Crystal & System & Theory & Remark & ⁷¹Ga quadrupolar coupling constant C_Q [MHz] \\
\hline
amorphous InGaZnO4 (a-InGaZnO4) & Ga atom (bonded to 4 O; 2.24 Å from the defect) at interstitial H (charge -1; as a hydroxyl; nearest metals Zn at 2.2 Å, Ga at 2.2 Å, Ga at 2.6 Å, Zn at 2.8 Å and In at 3.1 Å) & LAK on r2SCAN geometries & such values missed their lab check; a learned potential made the glass; metals trap two of the electrons, and in HSE06 such forms are almost never as stable as charge +1; includes a lasting rearrangement of the glass & 6.7 \\